Simulation summary

Formula & Symmetry & System & Method & Remark & Result \\
\hline
bond scission of adsorbed SiHBr$_2$ that gives SiBr$_2$* and H* on tungsten (110) & - & - & rev-vdW-DF2 & a reactant or product has no intact minimum; further bonds break past the saddle & transition-state Si–H bond length for the bond being broken 2.15 Å; transition-state imaginary-mode wavenumber with immobile slab atoms, sign dropped 626 cm-1; net Bader charge of the adsorbate at the transition state -0.65 e; ZPE correction to the forward barrier -0.07 eV \\
bare monoclinic HfO2(-111) & - & gain peak (mostly the rock of CH3 bonded to N; the higher in wavenumber of 2 such) in the infrared difference spectrum (after less before, reacting groups only, field normal to the surface, 20 cm-1 line width) of the step SiMe2(NMe2)2 → SiMe2(NMe2)* + NMe2*, 1.3 nm² cell & r2SCAN+rVV10 & not checked against measurements; the product may have lower forms & IR band strength gained per cell, quoted for a single line with the same peak height 25 km/mol \\
hafnium carbide (HfC) & Fm-3m, no. 225 & Mg diffusion via vacancies, substitutional on the Hf site, paired with a Hf vacancy, chemical potentials limited by the elemental phases or spontaneous vacancy formation, competing compounds neglected & PBEsol on r2SCAN geometries & the same calculation in r2SCAN missed its lab check; a lower path may be missing; diffusion in real samples may be far faster & diffusion activation energy at the equilibrium vacancy concentration under Hf-rich conditions 11.68 eV; diffusion activation energy at the equilibrium vacancy concentration under C-rich conditions 10.46 eV \\
dimerized silicon (100)-(2×1) whose dimers each carry one hydrogen atom and one NH$_2$ group, the latter always on the same side of the row & - & reaction N-H* + SiH2(NEt2)2 → N-SiH2(NEt2)* + HNEt2 (first ligand exchange), simulation cell of area 1.18 nm² & r2SCAN+rVV10 & crowded by its periodic images & outward dipole change Δμ per cell (TS − initial surface) 0.41 e Å; TS partial charge on the reacting H atom (Hirshfeld partitioning) 0.07 e; TS partial charge on the reacting Si atom (Hirshfeld partitioning) 0.35 e \\
hydrogen-terminated germanium (110) with one Ge-H bond per top-layer atom & - & etch step (*Ge)(*GeH)2Ge• + PF5(g) → (*Ge)(*GeH)2GeF + PF4(g) (the dangling bond taking F from PF5), in-plane cell area of 1.36 nm² & r2SCAN+rVV10 & not checked against measurements & net energy change from isolated reactants to isolated products 0.70 eV; energy of reaction from infinitely separated reactants to surface-bound products prior to desorption 0.30 eV; desorption energy of the gas-phase product 0.40 eV \\
cubic Y2O3 & Ia-3 & Ca on Y's site next to N on O's site, in its lowest form at each charge & HSE06 & the supercell may bias an open shell's anisotropy; not checked against measurements & P$_{min}$ (q = -1, E$_F$ at VBM), lowest principal value of the elastic dipole tensor P$_{ij}$ (P > 0 for expansion) 4.4 eV; median eigenvalue of P$_{ij}$ for q = -1 and E$_F$ = E$_v$ (positive = lattice expansion) 5.7 eV; largest eigenvalue of the defect force-dipole tensor at charge -1, with the Fermi level at the valence band edge (positive when the defect expands the lattice) 8.1 eV \\
4H-silicon carbide & - & pair made of Cl incorporated on the C sublattice and vanadium incorporated on the Si sublattice, 4H polytype, charge -1, spin 3/2, on the hexagonal site of C and the hexagonal site of Si, about Cs symmetry, nucleus: Si with 4 C at 1.84 to 1.91 Å, 2.78 Å from the atom with the most spin & PBEsol on HSE06 geometries & - & N↑ − N↓ in the atom's Voronoi cell 0.070 electrons \\
rutile (titanium dioxide) & - & Pt$_{Ti}$ defect, net magnetization 0 μB (q = 0), 1 μB (q = -1) & HISS & depends on the cell's size & mass-weighted structural difference ΔQ = (Σ m$_i$ ΔR_i²)^½ between charge states 0 and -1 1.25 amu^½ Å; largest shift in atomic position between the relaxed 0 and -1 charge states 0.15 Å \\
Si$_{0.5}$Ge$_{0.5}$(100) surface with OH on the Si atom and H on the Ge atom of every dimer, on alternating sides of the dimer row & - & etch step (*GeH)(*Si)2Si(OH) + H2O(g) + H2O(g) → (*GeH)(*Si)Si(OH)2 + *SiH + H2O(g) (H2O breaking the Si-Si back bond, with a second H2O as the proton's relay), reacting Si initially bonded to O (1.66 Å), Si (2.35 Å), Si (2.36 Å) and Ge (2.47 Å), breaking the 2.36 Å bond, cell area 1.22 nm² & r2SCAN+rVV10 & its k-points omit Γ, so the gap may be too wide; one random arrangement of the alloy & vacuum-referenced highest occupied eigenvalue of the slab prior to the step -4.73 eV; LUMO level of the slab before the etch step (E$_{vac}$ = 0) -3.24 eV; E$_{HOMO}$ of the reacted slab (E$_{vac}$ = 0, any gas product removed) -4.74 eV \\
trimethylsilylated α-cristobalite SiO$_2$(101) (2.4 OSiMe3/nm², 2.4 OH/nm²) & - & surface C atom (bonded to 3 H, and to Si of the adsorbate; 1.0 Å below the adsorbate-free surface's top heavy atom) beside reacted SiH2 (turned into CH5Si (with CH3 from the slab, on Si)), at a coverage of 0.61/nm² & PBEsol ΔSCF on r2SCAN+rVV10 geometries & its lab check passed, but had no case like this; one of several forms of this termination; other products may be lower & C 1s binding energy (referenced to the vacuum level of the adsorbate-free surface, calibrated to one measured line) 288.86 eV \\
CH3C(CH2)NCH2 adsorbed on Ni/Si-terminated NiSi(010) (axes b < a < c) & - & - & r2SCAN+rVV10//rev-vdW-DF2 & the same calculation in rev-vdW-DF2 missed its lab check on binding energies & harmonic ΔG$_{ads}$ at 200 °C, 10 Pa -2.49 eV; harmonic ΔG$_{ads}$ at 300 °C, 10 Pa -2.19 eV; harmonic ΔG$_{ads}$ at 400 °C, 10 Pa -1.89 eV \\
amorphous HfO$_2$ film on a monolayer of WS$_2$ & - & Hf atom (bonded to 5 O at 1.97 to 2.11 Å; 3.2 Å from the defect's centre; 2.1 Å into the amorphous HfO2 from the interface) at an O dangling bond (backed by one Hf) (charge +1; 2.5 Å into the amorphous HfO2 from the interface) in a stack & PBEsol ΔSCF on HSE06+D3(BJ) geometries & atoms' shifts narrowly missed their lab check; one small model of the interface; atoms move off their sites; the frozen core made Hf's shifts 21% too large in test molecules & Hf 4f core-level shift with respect to the mean binding energy in the interior of a-HfO$_2$ without the defect -0.11 eV; Hf 4f ΔBE (initial-state part, ref. mean BE inside a-HfO$_2$ without the defect) -0.11 eV; Hf 4f final-state shift, referenced to the mean peak position in the interior of the pristine amorphous HfO$_2$ 0.00 eV \\
amorphous SiO$_2$ with a monoclinic HfO$_2$(001) overlayer & - & O atom (bonded to 1 O at 1.44 Å and 2 Hf at 2.05 to 2.65 Å; 3.1 Å from the defect's centre; 0.3 Å into the monoclinic HfO2 from the interface) at Y on Hf's site (charge +1; 1.0 Å into the monoclinic HfO2 from the interface) in a stack & HSE06 & one small model of the interface & oxygen partial atomic charge (IAO scheme, ground state) -0.39 e \\
Zr substituting for Ni at the Σ5 (210)[001] symmetric tilt grain boundary in CsCl-type NiAl & - & one Zr atom per 0.37 nm² of boundary, pulled along its normal at 0 K with the lateral lattice held, 88-site bicrystal 5.7 Å across at its narrowest with boundaries 14 Å apart & RPBE & not checked against measurements & last normal stress before it first gives way 8.1 GPa \\
rutile tin dioxide & - & Ca$_{Sn}$ defect, net magnetization 3 μB (q = +1), 2 μB (q = 0) & HISS & the spin is unsure; such values missed their lab check & structural relaxation energy of the q = +1 state from the atomic positions of the q = 0 state 1.30 eV; mean number of phonons emitted (Huang–Rhys factor) on relaxing in charge state +1 from the charge 0 geometry 39; effective vibrational energy ħΩ of the charge +1 state along the +1/0 configuration coordinate 29 meV; structural relaxation energy of the q = 0 state from the atomic positions of the q = +1 state 1.41 eV; mean number of phonons emitted (Huang–Rhys factor) on relaxing in charge state 0 from the charge +1 geometry 38; effective vibrational energy ħΩ of the charge 0 state along the +1/0 configuration coordinate 33 meV \\
rutile GeO2 & P42/mnm & Pd on Ge's site, charge -1, spin 1/2, about C2h symmetry, nucleus: O with 2 Ge at 1.80 Å and 1 Pd at 2.08 Å, 2.08 Å from the atom with the most spin, mean of 2 alike & r2SCAN on HSE06 geometries & - & oxygen-17 quadrupole coupling constant (QCC) 7.48 MHz; N↑ − N↓ in the atom's Voronoi cell 0.106 electrons \\
amorphous In-Zn oxide (In:Zn = 5:1) & - & defect-free & r2SCAN & such values missed their lab check; a learned potential made the glass & average absolute oxygen-17 quadrupole coupling constant C_Q (mean of 7 quenched samples) 2.94 MHz; ¹⁷O NMR quadrupolar coupling C_Q (mean absolute value, minimum over 7 melt-quench models) 2.85 MHz; ¹⁷O ⟨abs(C_Q)⟩ (max over 7 quenched cells) 3.03 MHz; 1σ quench-to-quench scatter of the mean absolute C_Q of ¹⁷O (7 quenched samples) 0.07 MHz; average absolute ⁶⁷Zn quadrupole coupling constant C_Q over 7 quenched models 20.6 MHz; lowest average absolute ⁶⁷Zn quadrupole coupling constant C_Q of 7 quenched models 18.2 MHz \\
subsurface interstitial H under the stepped Rh(211) surface & - & the most weakly bound atom of an adsorbed layer of 9.9 H atoms/nm² (7 per cell), with the others left on the surface, most stable site 2.15 to 4.3 Å deep & RPBE on rescaled rev-vdW-DF2 geometries & the same calculation in rev-vdW-DF2 missed its lab check on pure metals & energy relative to the H adatom 0.65 eV \\
theta-alumina & - & Si$_{Al}$ defect, on Al bonded to 4 O at 1.77 Å on average, magnetization 1 μB per cell at charge 0 and 0 μB per cell at charge -1 & HISS & one charge is never the lowest (negative U); a lower electronic state was found; such barriers missed their lab check, and real ones can be far lower & classical thermal barrier for electron capture from the 1D configuration-coordinate model, starting charge state 0 0.17 eV; Marcus barrier for electron capture in charge state 0 0.16 eV \\
gas-phase dissociative ionization e⁻ + V(NHMe)4 → V(NHMe)3 + NHMe⁺ (rearranged) + 2 e⁻ & - & - & B2GP-PLYP-D3(BJ)//ωB97X-D3(BJ) & not checked against measurements & minimum energy thermochemically required for the reaction at 0 K 9.38 eV \\
β-ZrF4(100) with one added ZrF4 unit & - & ligand transfer F* + HBr → Br* + HF, which hands Br to the added Zr atom (originally bonded to 6 F), 1.54 nm² cell & RPBE//r2SCAN+rVV10 & r2SCAN+rVV10 missed its lab check on barriers; a more strongly bound state lies off this path & overall barrier including desorption (largest rise from any state to a later one) 0.43 eV \\
gas-phase ion-pair formation e⁻ + ScEt2(NH2) → ScEt(NH2)⁺ (rearranged) + C2H5⁻ + e⁻ & - & - & r2SCAN-D4//ωB97X-D3(BJ) & not checked against measurements & minimum energy thermochemically required for the reaction at 0 K 8.53 eV \\
gaseous NbPhCl4 & - & name: tetrachloro(phenyl)niobium & G0W0@ωB97X-D3(BJ)//ωB97X-D3(BJ) & not checked against measurements & IE of occupied level 19, numbered from the top with degenerate levels merged 23.8 eV; IE of occupied level 20, numbered from the top with degenerate levels merged 24.5 eV; IE of occupied level 21, numbered from the top with degenerate levels merged 25.1 eV; IE of occupied level 22, numbered from the top with degenerate levels merged 26.7 eV \\
Si–O bond cleavage in SiH$_2$(OSiH$_3$)–OSiH$_3$ (hydrogen silsesquioxane cluster model) by F⁻ in aqueous solution & - & 3 extra explicit H2O, [etchant] = 1 M, associative pathway & PBE0-D3(BJ)/SMD//B3LYP-D4 & this method missed its lab check; the change with temperature is unreliable; rough, as its top isn't a saddle & log10 k (Eyring, per bond, k in s⁻¹, 80 °C, 1 M etchant) 1.3 \\
hydroxylated monoclinic ZrO$_2$(-111) surface (4.5 bridging OH/nm²) & - & surface Zr atom (bonded to 6 O, and to C of the adsorbate; 1.2 Å below the adsorbate-free surface's top heavy atom) beside intact adsorbed 1,3-dimethylimidazol-2-ylidene, at a coverage of 0.75/nm² & r2SCAN on r2SCAN+rVV10 geometries & a bond of the surface opens & initial-state Bader charge of Zr (no core hole) 2.65 e; Bader charge of Zr with the core hole (hole charge included) 2.66 e \\
amorphous phase of In-Ga-Zn-O with 1:2:1 cation stoichiometry & - & nearest metal to an H on metal at interstitial H (charge -1) & HSE06 ΔSCF on r2SCAN geometries & not checked against measurements; a learned potential made the glass; most sites include a lasting rearrangement of the glass; most sites probably have a lower form & 1σ width of the Ga 2p core-level shift (CLS) distribution for the 15 sites where that species is Ga 0.33 eV; 1σ width of the Zn 2p core-level shift (CLS) distribution for the 12 sites where that species is Zn 0.27 eV \\
N_O defect near the interface of SiO$_2$ with the polar faces of GaN & - & GaN(0001)/a-SiO$_2$, Ga face, interface 1, 5.8 Å into a-SiO$_2$, site coordinated by 2 Si & HSE06 & one site in one model; this method missed its lab check & one third of the trace of the 14N hyperfine tensor A, atom with the most spin, charge state 0 27.0 MHz \\
amorphous Si$_3$N$_4$ with 4.3 NH$_2$/nm² and 4.3 NH/nm² & - & band of the N-H stretch of weakly hydrogen-bonded NH bonded to Hf and two Si (one mode per cell) at the reacting site after the step N-H* + Hf(NMe2)4 → N-Hf(NMe2)3* + HNMe2, simulation cell of 1.2 nm² & PBEsol & not checked against measurements; one small patch, and a learned potential made the glass; the product may have lower forms; rough, from few k-points & in-plane infrared intensity I$_x$ + I$_y$ per cell 550 km/mol \\
β-Ga$_2$O$_3$(010) slab with a fluorinated surface holding 11.6 F per nm² & - & ligand transfer F* + Ga(NMe2)3 → NMe2* + GaF(NMe2)2, which hands NMe2 to a top Ga atom (originally bonded to 3 F and 2 O), cell area 1.37 nm² & r2SCAN+rVV10 & not checked against measurements; the surface is metastable, as it has a lower form & pre-reaction adsorption energy, negative for a bound state -3.93 eV; energy of reaction between the separated reactants and the separated products -1.21 eV; energy change from the separated reactants to the products as adsorbed, desorption not included -3.82 eV; product desorption energy 2.61 eV \\
reaction chd* → cyclo[CH2CHCHCHCHCH]* + H* on Ru(0001) precovered with 2.5 acac per nm² & - & 1.59 nm² cell, acac: acetylacetonate, chd: 1,3-cyclohexadiene & harmonic transition-state theory on r2SCAN+rVV10//rev-vdW-DF2 & the same calculation in rev-vdW-DF2 missed its lab check on clean surfaces' barriers; any barrier to entering the layer is left out; may be too fast, as any rise to the separated fragments isn't counted & log10 of the probability of reaction per impinging gas molecule at 300 °C, provided the layer does not block it 0.0 \\
one H2O molecule on free-standing graphene with a trivacancy & - & dissociated and chemisorbed & r2SCAN+rVV10 & bonds of the sheet break open; one such state, which may not be the lowest & largest shift in position of a sheet atom 0.83 Å \\
pristine Cu$_2$O(111) & - & surface Cu atom (bonded to O, and to Br of the adsorbate; 0.6 Å below the adsorbate-free surface's top heavy atom) beside reacted HBr (split into Br (on Cu) and H (on O)), at a coverage of 0.81/nm² & r2SCAN on r2SCAN+rVV10 geometries & another termination may be more stable; the surface is metastable, as it has a lower form; includes a rearrangement of the slab; other products may be lower & initial-state Bader charge of Cu (no core hole) 0.44 e; Bader charge of Cu with the core hole (hole charge included) 1.00 e \\